r²SCAN gives Ni2Mn3Th [P6/mmm, no. 191] a magnetic moment of 0.00 μ_B/atom. r2SCAN+rVV10 predicts that CrIn2Te6 [P1, no. 1] (remark: the magnetic order is undecided) has a magnetic moment of 0.08 μ_B/atom. r²SCAN gives Ba2PF [Cmcm, no. 63] a magnetic moment of 0.00 μ_B/atom. r²SCAN predicts that Fe6CdAg4Cs2F26 [C2/m, no. 12] (remark: the magnetic order is undecided) has a magnetic moment of 0.00 μ_B/atom. r²SCAN gives Al3Be2Rh4Co2 [I4/mmm, no. 139] (remark: the magnetic order is undecided) a magnetic moment of 0.33 μ_B/atom. r2SCAN+U predicts that Cr2Sr3O7 [I4/mmm, no. 139] has a magnetic moment of 0.00 μ_B/atom. HSE predicts that Be3(BO3)(CO3)(OH) [P1, no. 1] has a magnetic moment of 0.00 μ_B/atom. r²SCAN predicts that Mn6NbTa2Ti3Ge5Si [Amm2, no. 38] has a magnetic moment of 0.91 μ_B/atom.